formula; symmetry; case; functional; remark; result
alpha-gallium sesquioxide; -; substitutional B on the Ga site, off-centre B configuration, q = +4, n_def = 1 × 10^20 cm^-3, phonon–electron scattering omitted; r²SCAN + T-matrix and Boltzmann transport; "this method missed its lab check on dopants that give free carriers; the defect's scattering is probably a little low; rough, as an atom is too loosely held to be harmonic"; "average rate of phonon scattering by defects at 1.5 THz from bond-stiffness changes alone 300 ns⁻¹; average rate of phonon scattering by defects at 2 THz from bond-stiffness changes alone 240 ns⁻¹; average rate of phonon scattering by defects at 3 THz from bond-stiffness changes alone 220 ns⁻¹; average rate of phonon scattering by defects at 4 THz from bond-stiffness changes alone 180 ns⁻¹; average rate of phonon scattering by defects at 6 THz from bond-stiffness changes alone 190 ns⁻¹; average rate of phonon scattering by defects at 8 THz from bond-stiffness changes alone 200 ns⁻¹"
α-cristobalite SiO2(101) with 4.9 Q³ silanols/nm²; -; "Cl atom (in Cl3HW; bonded to W; Cl-W 2.32 Å; one of 2 alike) of the adsorbed product of the step O-WCl4* + AlHMe2 → O-WHCl3* + AlMe2Cl (earlier: WCl5 binds at O-H and loses Cl as HCl), adsorbed at a surface density of 0.61 × 10¹⁴ per cm²"; HSE06 ΔSCF on r²SCAN+rVV10 geometries; "its lab check passed, but had no case like this; the product may have lower forms"; Cl 2p3/2 binding energy (referenced to the vacuum level of the adsorbate-free surface, calibrated to one measured line) 204.17 eV
clean Pt(111) surface; -; "band of the Pt-O stretch of O bonded to Pt and Ru (mixed with the symmetric Pt-O stretch of O bonded to three Pt; 2 modes per cell) at the reacting site after the step RuO4 → RuO3* + O*, 1.1 nm² per periodic cell"; r²SCAN+rVV10; "such values missed their lab check in r2SCAN+rVV10; the product may have lower forms"; "minimum harmonic wavenumber among the band's modes 449 cm⁻¹; upper end of the band's harmonic frequency range 454 cm⁻¹"
polar o-HfO2 (101) (bulk Pmn2_1, free-standing slab, 6 cation layers); -; indexed on a 3.4 × 5.1 × 3.8 Å cell, 1 H2O adsorbed on each face per 26 Å² cell, faces labelled by the as-cut polarization; LDA on r²SCAN+rVV10 geometries; "the same calculation in r2SCAN+rVV10 missed its lab check; the film left that phase as it relaxed, and what it became depends on the search; rough, as the bare film leaves this phase"; total-energy change on adsorption per H2O added to the pristine slab (negative if stabilizing) -2.072 eV
RhH(CO)4 on CO-precovered Rh(111) (6.0 CO/nm²); -; slab cell with a surface area of 1.01 nm²; rev-vdW-DF2; "a ligand is bound by another atom than usual; an adsorbed state may be short-lived; it may split as it lands"; "nearest-neighbor distance from adsorbate Rh to surface Rh 2.92 Å; d_min(C–Rh), adsorbate C to surface Rh 2.01 Å; d_min(H–Rh), adsorbate H to surface Rh 1.71 Å; longest Rh-C bond length in the adsorbate 2.05 Å; longest C-O bond length in the adsorbate 1.21 Å; Rh–O bond length in the adsorbate 2.37 Å"
monoclinic ZrO2; P21/c; C on O's site next to Sr on Zr's site, charge +1, spin 1/2, on the O site with 3 Zr at a mean 2.09 Å, about C1 symmetry, nucleus: O with 4 Zr at 2.13 to 2.28 Å, 3.09 Å from the atom with the most spin; HSE; this charge is never the stable one; "Fermi contact hyperfine coupling a_iso of ¹⁷O -6.03 MHz; anisotropic ¹⁷O hyperfine coupling constant b (A∥ = a + 2b) -4.25 MHz; ¹⁷O nuclear quadrupole coupling e²Qq/h 0.39 MHz; asymmetry parameter of the electric-field-gradient (EFG) tensor 0.81; spin-up minus spin-down electron count in the atom's Voronoi cell 0.031 electrons; spin-up minus spin-down s occupation in the atom's PAW sphere 0.001 electrons"
low-density amorphous InGaZnO4 (4.75 g/cm³); -; O atom (of those within 4 Å) whose 1s level changes most at an O vacancy (charge +2); LAK on r²SCAN geometries; "such values missed their lab check; a learned potential made the glass; some sites aren't minima in HSE06; some sites include a lasting rearrangement of the glass"; mean absolute ¹⁷O NQCC (C_Q) for the 6 sites with a first coordination shell of 1 In and 2 Ga 4.74 MHz
TaSi2; P6222; Sn migration by the vacancy mechanism, on Si's site, paired with a vacancy of Si, rich limits set by the pure elements or spontaneous vacancies, ignoring other compounds; RPBE on r²SCAN geometries; "the same calculation in r2SCAN missed its lab check; diffusion in real samples may be far faster"; "activation energy of diffusion with equilibrium vacancies, Ta-rich 1.68 eV; activation energy of diffusion with equilibrium vacancies, Si-rich 2.35 eV"
SiICH3* → SiCH3* + I* on the Mo/Si-terminated (110) surface of tetragonal MoSi2; -; -; r²SCAN+rVV10//rev-vdW-DF2; not checked against measurements; reaction energy for separately adsorbed reactants and products -0.59 eV
monoclinic (P21/c) HfO2 with Mg on 3.12% of the cation sites and Nb on 6.25% of the cation sites; -; stress-free, one quasi-random Hf29Nb2MgO64 cell; r²SCAN+rVV10; -; "average Bader charge per Nb atom 2.88 e; average Bader charge per Hf atom 2.72 e; average Bader charge per Mg atom 1.78 e; average Bader charge per O atom -1.35 e"
the aqueous cleavage of the Mo-O bond of MoO2(OH)-OMoO2OH (a cluster model of MoO3) by HF2⁻; -; 3 further explicit waters, etchant at 1 mol/L, a path on which the metal first binds the new group; r²SCAN-D4/SMD//B3LYP-D4; "this method missed its lab check; a lower path may exist; the metal has fewer neighbors than in many solids, so may react far more easily than its film; the metal may hold too few waters; ωB97M-V's barriers on metals are below measured ones; forms with a further bridge, which can be much lower, were left out"; log10 of the per-bond transition state theory rate in s⁻¹ at 25 °C in 1 M etchant 7.7
TiN; Fm-3m; randomly placed F atoms on N sites, 2.9 per 100 lattice sites, or 6% of the N sites, atoms at rest, averaged over directions; PBEsol + Kubo-Greenwood; -; "ρ_0 34.9 micro-ohm cm; residual resistivity per unit defect concentration 12 μΩ cm per % of sites"
amorphous Zn2SiO4 network; -; reaction Si-O + HCl → Si-Cl + H-O of one molecule with one Si-O bond, at one 1.66 Å bond picked for a low transition state and for a low product, with the attacked Si bonded to 4 O, and the leaving O to 1 Si and 2 Zn at angles of 125° and 130° to the bond; r²SCAN+rVV10; "a learned potential made the glass; other bonds change too; the molecule splits at another bond first"; ΔZPE of reaction (vs. free molecule + bare glass) 0.15 eV
migration of the H atom deeper into Mo at its (100) surface; -; surface → subsurface (0–2.15 Å) step for the most weakly bound of 10.1 H nm⁻² (8/cell), between the most stable sites of each, other adatoms on the surface, no tunneling; BEEF-vdW + harmonic transition-state theory on rescaled rev-vdW-DF2 geometries and vibrations; "not checked against measurements; the saddle leads to a state with another adatom moved"; "log10 k (k in s⁻¹) at 200 °C 2.7; log10 k (k in s⁻¹) at 300 °C 4.5; log10 k (k in s⁻¹) at 400 °C 5.8"
Cl/Al(110) at a coverage of 1.1 atoms/nm²; -; recoil ejection of AlCl from the surface, kick along the outward normal to the group fragment of 1 Al and 1 Cl as a whole, which has 7 Al-Al bonds to the surface and whose Al lies 2.15 Å below the highest atom, 0.90 nm² cell at 0 K, one trajectory after a recoil of 2.704 eV; r²SCAN molecular dynamics; -; "greatest force pulling the fragment of 1 Al and 1 Cl back 1.35 eV/Å; rise of the fragment of 1 Al and 1 Cl at the greatest force 0.92 Å; angle of its flight from the normal (as the fragment of 1 Al and 1 Cl comes clear) 1 degrees; kinetic energy of its lateral motion (as the fragment of 1 Al and 1 Cl comes clear) 0.00 eV; kinetic energy of its rotation and vibration (as the fragment of 1 Al and 1 Cl comes clear) 0.00 eV; kinetic energy of the slab (as the fragment of 1 Al and 1 Cl comes clear) 0.13 eV"
amorphous In-Zn mixed oxide with a molar In-to-Zn ratio of 1:2; -; Zn atom (bonded to 4 O at 1.93 to 2.00 Å), defect-free, melt-quenched sample 6; r²SCAN with semicore states; "such values missed their lab check; a learned potential made the glass"; C_Q(⁶⁷Zn) -5.2 MHz
gaseous InMeF(dmp); -; name: (3-dimethylaminopropyl)fluoro(methyl)indium; binary-encounter-Bethe (BEB) theory on G0W0 levels//ωB97X-D3(BJ); this method missed its lab check; peak electron-impact TICS 25.4 Å²
RhSi (rhodium monosilicide); #198; B20 structure, tension along [111], transverse stresses relaxed; r²SCAN; not checked against measurements; engineering strain corresponding to the ideal tensile strength 20 %
HfZrO4 (hafnium zirconate); #7; substitutional Sc on the Hf site next to substitutional Ta on the Hf site, polar orthorhombic phase, Hf and Zr in alternate (001) planes, charge +1, spin 1/2, about C1 symmetry, nucleus: Hf with 7 O at 2.04 to 2.25 Å, 2.25 Å from the atom with the most spin; DD-PBE0 on HSE06 geometries; -; spin-up minus spin-down electron count in the atom's Voronoi cell -0.012 electrons
clean Ta(110) surface; -; "Si atom (in ClSi; bonded to Cl, and to 4 Ta of the surface) of reacted SiCl4 (split into ClSi (on Ta) and 3 × Cl (on Ta)), adsorbed at a surface density of 0.81 × 10¹⁴ per cm²"; RPBE ΔSCF on r²SCAN+rVV10 geometries; "not checked against measurements; other products may be lower"; work-function-corrected Si 2p3/2 binding energy shift vs. Si with 4 bonded Cl neighbours in SiCl4 vapour (Φ of the adsorbate-free surface added) -6.25 eV
diamond cubic Si; Fd-3m; Bi on Si's site next to Bi on Si's site, charge 0, atom: Si with 3 Si at 2.32 to 2.36 Å and 1 Bi at 2.60 Å, 2.6 Å from the defect; PBEsol ΔSCF on r²SCAN geometries; "such values missed their lab check; one k-point can split like atoms by about 0.3 eV; the frozen core may make Si's shifts 10 to 20% too large"; Si 2p XPS chemical shift relative to the defect-free host -0.04 eV
amorphous In-Ga-Zn oxide (In:Ga:Zn = 10:1:1); -; "In atom (neighbours O at 2.08, 2.09 and 2.16 Å; H at 1.73 Å; nearest metal In at 3.35 Å; 1.73 Å from the defect) at an O vacancy holding one H (charge +1; as H on metal; the missing O was bonded to 4 In; nearest metals In at 2.0 Å, In at 2.5 Å, In at 2.6 Å, In at 3.4 Å and In at 4.2 Å)"; r²SCAN; "not checked against measurements; a learned potential made the glass; without the cell's charged background, about 0.2 eV higher per unit of positive charge; with the core hole its sign may differ"; "initial-state indium 1s core-electron binding energy minus its mean value in the film without defects 0.54 eV; initial-state In 1s core-level binding energy shift relative to the same atom in the defect-free structure -0.21 eV"
Mg in place of one Ru atom 0.3 Å below the Ru(10-11) surface; -; -; RPBE on rescaled rev-vdW-DF2 geometries; the same calculation in rev-vdW-DF2 missed its lab check on pure metals; "E_sub (Mg replacing Ru, solid Mg and Ru as references) -0.65 eV; E_seg (vs. equivalent site 4.4 Å deep, negative when this site is preferred) -1.23 eV"
reaction Zr(CH3O)(MeCp)2(CH3)(g) + 2 SiHCl3(g) + H2(g) → ZrSi2(s) + MeCpH(g) + cyclo[C(CH2)CHCHCHCH](g) + 1/2 C2H4(g) + HCHO(g) + 6 HCl(g); -; MeCpH: 1-methylcyclopentadiene; RPBE//rev-vdW-DF2; this method missed its lab check, putting depositions too far uphill; "electronic energy of reaction 7.98 eV; Gibbs reaction energy at 200 °C, all gases at 1 bar each 3.80 eV; Gibbs reaction energy at 300 °C, all gases at 1 bar each 3.03 eV; Gibbs reaction energy at 400 °C, all gases at 1 bar each 2.26 eV"
ZnTe; F-43m; Sb on Zn's site, net spin 0 μB at charge +1 and 1 μB at charge 0; HISS; "one vibration describes it poorly; such barriers missed their lab check, and real ones can be far lower"; nonradiative electron capture barrier in the Marcus approximation, charge state +1 before capture 0.05 eV
rearranged amorphous Si3N4 with F and NH; -; one impact of a neutral 35 eV Ar atom, incident along the surface normal, on a trajectory passing 1.77 Å from the H atom 0.7 Å above the top and 1.30 Å from the N atom at the top, substrate at 0 K; r²SCAN molecular dynamics; "not checked against measurements; a longer run might end differently; one trajectory, not a mean; a learned potential made the glass"; "number of slab bonds broken and not re-formed between the remaining atoms after relaxation 1; N_new, new bonds in the slab between remaining atoms after relaxing 1"
Ti; P63/mmc; Rh migration by the interstitial mechanism; r²SCAN; not checked against measurements; formation energy of the highest transition state for Rh migration, referenced to bulk Rh 0.77 eV
3R-moly disulfide; #160; substitutional Br on the S site, substitutional site 3a, coordination number 3 with Mo ligands, mean bond length at the site 2.40 Å; DD-RSH-CAM; this method missed its lab check; most positive thermodynamically stable charge state 1 e
gas-phase dissociative ionization e⁻ + Ru(allyl)Br(CO) → Ru(allyl)(CO) + Br⁺ + 2 e⁻; -; -; CCSD(T)//ωB97X-D3(BJ); "not checked against measurements; some of this molecule's thresholds have a large triples correction"; thermodynamic threshold energy at 0 K 15.28 eV
first intermediate in the aqueous cleavage of the Si-Si bond of SiF3-SiH2F (a cluster model of silicon) by F⁻; -; "3 further explicit waters, etchant at 1 mol/L, associative path; at this point: adduct"; ωB97M-V/SMD//B3LYP-D4; -; "Si–Si(leaving group) Wiberg bond index 0.87; partial charge on the central Si from IAO population analysis 1.65 e; IAO charge on the leaving Si 0.79 e"
MgO (magnesium monoxide); #225; substitutional Ga on the Mg site next to substitutional Na on the Mg site, most favourable atomic arrangement for each defect charge; DD-r²SCAN; "the pair may not be bound; not checked against measurements"; "V_rel (q = -2, E_F = VBM) 21.2 Å3; Ω_rel for q = -2 with E_F at the conduction-band minimum 0.5 Å3; dΔE_f/dε for (001) in-plane biaxial strain (positive in tension), q = -2, ε_F = 0 at the VBM -335 meV/%; dE_f/dε for uniaxial stress ∥ [110] (ε > 0 in tension, q = -2, E_F = E_VBM, min. over orientations) -176 meV/%; formation energy change per unit tensile strain under [110] uniaxial stress, highest value over orientations, q = -2, E_F at the valence band maximum -137 meV/%"
amorphous In-Ga-Zn oxide (In:Ga:Zn = 3:1:1); -; "In atom (bonded to 5 O and 1 H; to 5 O without the defect; 2.22 Å from the defect) at an O vacancy with one H 2.9 Å away (charge -1; as H on metal; the missing O was bonded to 2 In, 1 Ga and 1 Zn; the metals nearest to the vacant site are Ga at 1.4 Å, In at 2.0 Å, In at 2.2 Å, Zn at 2.4 Å and Ga at 3.2 Å)"; HSE06 on r²SCAN geometries; "such values missed their lab check, which had only other elements; a learned potential made the glass; the structure isn't a minimum in HSE06; it may ionize in a larger cell; metals trap two of the electrons, and in HSE06 such forms are almost never as stable as charge +1"; QCC C_Q for In-115 252 MHz